the reaction cyclo[C(CCH2)CHCH(O)CHCH]* + O* → cyclo[C(CCH)CHCH(O)CHCH]* + OH* on Ru(10-11) by r2SCAN+rVV10//rev-vdW-DF2 (remark: the same calculation in rev-vdW-DF2 missed its lab check) -> activation energy Ea (reference: reactants adsorbed separately) 1.41 eV
surface reaction CHCHCHCHCHO(ads) + O(ads) → CHCHCHCCHO(ads) + OH(ads) on Ir(111) by rev-vdW-DF2 (remark: this method missed its lab check) -> activation energy Ea (reference: reactants adsorbed separately) 1.22 eV